First-principles data

HSE06 run on monoclinic palladium diselenide finished: calculated minimum direct band gap = 0.55 eV
HSE06 run on SrLi6ON2 (R-3m) finished: calculated minimum direct band gap = 3.32 eV